Calculated properties

1. BaSr₂ZrAl₂O₉ (P3̄m1), biaxially strained by +0.5% in the (0001) plane: DFT-HSE06 average DOS within approximately ±0.4 eV of the Fermi level 0.455 states/eV per atom, strain energy 0.637 meV atom⁻¹, mean in-plane normal stress in the tension-positive convention 1.538 GPa
2. TiMo (Imma): DFT-PBEsol electron-phonon resistivity at 300 K 26 micro-ohm cm
3. CuAlSe₂ (P4₂/m), biaxially strained by +0.75% in the (001) plane: DFT-PBEsol (remark: without LO-TO splitting) highest phonon wavenumber at q = 0 (without LO–TO splitting) 427 1/cm
4. NaIO3 (R3m): r2SCAN+D4 (remark: without LO-TO splitting) highest phonon wavenumber at q = 0 (without LO–TO splitting) 756 1/cm
5. Pd₂PtSn (P4/mmm), biaxially strained by -4.5% in the (001) plane: DFT-HSE06 calculated energy band gap 0.0 eV
6. Sn₂ZnSSe₂ (P3m1): DFT-PBEsol atomic volume 30 A^3/atom
7. GeSi₄C₄Sn (I4̄), +0.75% uniaxial deformation along [001]: DFT-PBEsol (remark: without LO-TO splitting) highest phonon wavenumber at q = 0 (without LO–TO splitting) 758 1/cm
8. ScBiO₃ (Cc), biaxially strained by +1.5% in the (001) plane: DFT-PBEsol (remark: without LO-TO splitting) highest phonon wavenumber at q = 0 (without LO–TO splitting) 645 1/cm
9. InAlO₃ (P2₁/m): RPA@r2SCAN ΔH_f -2.6 eV atom⁻¹
10. MnCu₂Ga (P4/mmm): DFT-PBEsol (remark: not the ground state) frequency of the lowest Γ-point optical mode (negative values denote imaginary frequencies) 157.9 1/cm
11. MgInP (P3m1): PBEsol+D3 average DOS within approximately ±0.2 eV of the Fermi level 0.165 states/eV per atom, mean magnitude of the group velocity on the Fermi surface 7.234 10⁵ m/s
12. wurtzite BeO (P6₃mc): DFT-HSE06 length of lattice vector a 2.686 Å, c 4.359 Å, crystal density 3.050 g/cm^3, mean nearest-neighbour distance 1.639 Å, mean nearest-neighbour (NN) distance of oxygen for a coordination number of 4 1.641 Å; vs observed: a = 2.698 Å, density = 3.03 g/cm³ (293 K)